Formula  Space group  System  Functional  Remark  Result
LaAuSe₂  No. 12  -  DFT (LDA)  -  average volume per atom 27.6 Å³ per atom
Sr₂Au₃Pb  No. 166  in the Sr₂Au₃Ge lattice  DFT (r2SCAN)  without LO-TO splitting  highest-frequency Γ mode without LO–TO splitting 180 cm^-1